Calculated properties

Crystal  Theory  Remark  Result
single Ni atom on suspended pristine single-layer h-BN, 4% biaxial tension applied  rev-vdW-DF2 on r2SCAN+rVV10 geometries  not checked against measurements  through-sheet diffusion barrier from where the atom lands 3.87 eV
one Y atom on a free-standing h-BN sheet, one layer thick, with a 21.8° grain boundary built from 5-7 dislocation cores with B-B bonds  HSE06+rVV10 on r2SCAN+rVV10 geometries  not checked against measurements  through-sheet diffusion barrier from above, starting at the landing site 4.77 eV; through-layer migration barrier for an atom landing on the lower face, relative to its landing site 4.77 eV
one Nb atom on unsupported monolayer 1H-MoS2 with a 21.8° tilt boundary of pentagon-heptagon pairs, Mo-Mo bonded  RPBE on r2SCAN+rVV10 geometries  not checked against measurements; leaving the opening costs more  through-sheet diffusion barrier from where the atom lands 1.23 eV
Re/1H-TaS2 monolayer with one upper-face S monovacancy (one Re atom, no substrate)  RPBE on rev-vdW-DF2 geometries  not checked against measurements  through-sheet diffusion barrier from above, starting at the landing site 2.18 eV; through-layer migration barrier for an atom landing on the lower face, relative to its landing site 2.18 eV
one Rh atom on suspended single-layer 1T-HfS2 with a closest-spaced pair of V_S, one per face  RPBE on r2SCAN+rVV10 geometries  not checked against measurements; leaving the opening costs more  through-sheet diffusion barrier from where the atom lands 1.62 eV
one Au atom on free-standing graphene with a single C vacancy, at 2% biaxial tension  rev-vdW-DF2 on r2SCAN+rVV10 geometries  not checked against measurements; leaving the opening costs more  through-sheet diffusion barrier from where the atom lands 2.08 eV
one Ir atom on suspended single-layer 1T-SnS2 with a closest-spaced pair of V_S, one per face  rev-vdW-DF2 on r2SCAN+rVV10 geometries  not checked against measurements  through-sheet diffusion barrier from where the atom lands 2.26 eV
free-standing defect-free H-phase MoS2 monolayer with one Ti adatom, at 4% biaxial tensile strain  rev-vdW-DF2 on r2SCAN+rVV10 geometries  not checked against measurements; may not be converged; assumes that the spin changes freely  through-sheet diffusion barrier from where the atom lands 0.59 eV
Sb/1H-MoSe2 monolayer with one upper-face Se monovacancy (one Sb atom, no substrate)  r2SCAN+rVV10  not checked against measurements  through-sheet diffusion barrier from above, starting at the landing site 6.70 eV; through-layer migration barrier for an atom landing on the lower face, relative to its landing site 3.48 eV
Cs/1H-MoSe2 free-standing monolayer with one Se2 double vacancy, both Se atoms of a column removed (one Cs atom)  rev-vdW-DF2 on r2SCAN+rVV10 geometries  not checked against measurements; assumes that the spin changes freely  through-sheet diffusion barrier from where the atom lands 5.71 eV
Ti adatom on porous free-standing graphene lacking one six-atom ring, the 6 dangling-bond edge atoms each capped by one H  r2SCAN+rVV10  not checked against measurements  through-sheet diffusion barrier from where the atom lands 1.04 eV
one Ru atom on free-standing monolayer h-BN with a single B vacancy, at 2% biaxial tension  RPBE on r2SCAN+rVV10 geometries  not checked against measurements; leaving the opening costs more  through-sheet diffusion barrier from where the atom lands 1.78 eV
one Mn atom on a perfect GaSe monolayer without a substrate  rev-vdW-DF2 on r2SCAN+rVV10 geometries  not checked against measurements; a trap on the path costs more to leave  through-sheet diffusion barrier from where the atom lands 0.37 eV
single Bi adatom on freestanding monolayer graphene with a divacancy edged by 4 alternating N and O dopants  rev-vdW-DF2 on r2SCAN+rVV10 geometries  not checked against measurements; the highest hop lies on one face, not in the crossing  through-sheet diffusion barrier from where the atom lands 1.33 eV
Mn adatom on free-standing O-doped 1H-WS2 monolayer (one upper-face S replaced by O)  RPBE on r2SCAN+rVV10 geometries  not checked against measurements; assumes that the spin changes freely  through-sheet diffusion barrier from above, starting at the landing site 3.49 eV; through-layer migration barrier for an atom landing on the lower face, relative to its landing site 3.12 eV
single Ga atom on free-standing pristine h-BN monolayer  rev-vdW-DF2 on r2SCAN+rVV10 geometries  not checked against measurements  through-sheet diffusion barrier from where the atom lands 7.13 eV
Sn single atom on defective free-standing graphene with one C vacancy  rev-vdW-DF2 on r2SCAN+rVV10 geometries  not checked against measurements  through-sheet diffusion barrier from where the atom lands 4.59 eV
1T-SnS2 monolayer, free-standing, with one top-side S point vacancy and one Zn atom  rev-vdW-DF2 on r2SCAN+rVV10 geometries  not checked against measurements; may not be converged; a trap on the path costs more to leave; from below, a trap on the path costs more to leave  through-sheet diffusion barrier from above, starting at the landing site 0.55 eV; through-layer migration barrier for an atom landing on the lower face, relative to its landing site 0.95 eV
Cu adatom on a free-standing GaS monolayer containing a single top-layer S vacancy  rev-vdW-DF2 on r2SCAN+rVV10 geometries  not checked against measurements; a trap on the path costs more to leave; from below, a trap on the path costs more to leave; leaving the opening costs more  through-sheet diffusion barrier from above, starting at the landing site 1.46 eV; through-layer migration barrier for an atom landing on the lower face, relative to its landing site 0.58 eV
single Sn atom on unsupported 1H-phase MoS2 monolayer with one Mo atom removed  r2SCAN+rVV10  not checked against measurements; a trap on the path costs more to leave; leaving the opening costs more  through-sheet diffusion barrier from where the atom lands 0.71 eV
one Ni atom on free-standing monolayer 1H-MoSe2 with a vacancy of one Mo and three of its Se neighbours (cut from the upper face)  RPBE on r2SCAN+rVV10 geometries  not checked against measurements; the top is a crossing of two electronic states; assumes that the spin changes freely; leaving the opening costs more  through-sheet diffusion barrier from above, starting at the landing site 0.08 eV; through-layer migration barrier for an atom landing on the lower face, relative to its landing site 0.09 eV
1T-SnS2 monolayer, free-standing, with one top-side S point vacancy and one Ni atom  HSE06+rVV10 on r2SCAN+rVV10 geometries  not checked against measurements  through-sheet diffusion barrier from above, starting at the landing site 1.17 eV; through-layer migration barrier for an atom landing on the lower face, relative to its landing site 1.53 eV; energy barrier for passing through the monolayer from its lowest-energy site 1.96 eV
one Rh atom on a free-standing 1H-MoS2 sheet with a MoS3 vacancy complex cut from the top side, three S neighbours of the missing Mo being absent  HSE06+rVV10 on r2SCAN+rVV10 geometries  not checked against measurements; the top is a crossing of two electronic states; assumes that the spin changes freely; leaving the opening costs more  through-sheet diffusion barrier from above, starting at the landing site 0.23 eV; through-layer migration barrier for an atom landing on the lower face, relative to its landing site 0.18 eV
one Mo atom on free-standing monolayer h-BN with a single B vacancy whose 3 rim atoms are replaced by O  RPBE on r2SCAN+rVV10 geometries  not checked against measurements; assumes that the spin changes freely  through-sheet diffusion barrier from where the atom lands 2.94 eV